First-principles data

With GGA-PBEsol, we obtain for As4SiS8 in F-43m, cubic (at 0.5 GPa) a static dielectric constant of 24.2.
Calculations on Mg4IrCu in I422 (at 2.5 GPa) with vdW-DF-cx yield a volume of 17.5 Å^3/atom.
Calculations on Cd3Zn2Se2Te3 in Imm2, orthorhombic with rev-vdW-DF2+U yield a calculated direct band gap of 0.490 eV.
Calculations on Hf2N in P-3m1, trigonal with r²SCAN yield a cell length a of 3.225 Å, a c-axis lattice parameter of 5.162 Å, a ρ of 13.25 g/cc and an average nearest-neighbor distance ⟨d_NN⟩ of 2.259 Å.
With r²SCAN, we obtain for AsTaO4 in Cmc21 a volume of 13.0 Å^3/atom.
With PET-MAD-S 1.6 (machine-learned potential), we obtain for SnSi7 in Amm2, orthorhombic (+1.5% uniaxial strain along [001]) a volume of 22.0 Å^3/atom.
Calculations on TiPtSi in P63mc, hexagonal (on the lattice of TiCoSi) with LAK yield a DOS within ~0.2 eV of E_F of 0.303 states/eV per atom.
With MACE-MPA-0 (machine-learned potential), we obtain for V2MoCu in P4/mmm, tetragonal a G_H of 69.08 GPa, an isotropic Young's modulus in the Voigt–Reuss–Hill (VRH) scheme of 184.1 GPa, a c11 of 279.4 GPa, a c12 of 103.7 GPa, a c13 of 159.9 GPa and a c33 of 241.1 GPa.